With r²SCAN on HSE06 geometries, we obtain for a complex of hydrogen in an interstitial position and a tin dopant on a hafnium site (H_i–Sn_Hf) in monoclinic HfO2 (charge 0, spin 1/2, about C1 symmetry, nucleus: O with 3 Hf at 2.12 to 2.22 Å and 1 Sn at 2.34 Å, 2.34 Å from the atom with the most spin) (remark: this charge is never the stable one; in a test radical the isotropic part was over 25% off the all-electron value) an a_iso(¹⁷O) of -49.3 MHz and an electron–nuclear dipolar coupling constant T for ¹⁷O (A∥ = A_iso + 2T) of -7.70 MHz. Calculations on an iron dopant on a gallium site (FeGa) in InGaZnO4 (P2/m, #10) (Ga and Zn ordered in rows, charge 0, spin 5/2, about Cs symmetry, nucleus: O with 1 Ga at 1.88 Å, 1 Fe at 1.92 Å and 1 Zn at 1.99 Å, 1.92 Å from the atom with the most spin, mean of 2 alike) with r²SCAN on HSE06 geometries (remark: in a test radical the isotropic part was over 25% off the all-electron value) yield an a_iso(¹⁷O) of -15.0 MHz and an electron–nuclear dipolar coupling constant T for ¹⁷O (A∥ = A_iso + 2T) of -2.17 MHz.